Ru substituting for Mo at the (112)[1-10] symmetric tilt grain boundary in C11b MoSi2, substituting on the most compressed Mo site, one solute atom per 0.82 nm² / r2SCAN (remark: not checked against measurements) / E_seg relative to a substitutional site in bulk MoSi2 (negative if bound) -0.44 eV